SrAuAs [P-6m2]
functional: DFT-r2SCAN
volume: 24.8 Å³/atom

CdHg$_5$O$_6$ [P-1]
functional: SevenNet-0+D3(BJ) (machine-learned potential)
volume: 16.0 Å³/atom

Sr$_2$Pd$_2$SiGe$_5$ [Amm2]
functional: DFT-r2SCAN
volume: 20.3 Å³/atom

ScZr$_7$ [Immm]
functional: DFT-r2SCAN
volume: 23.5 Å³/atom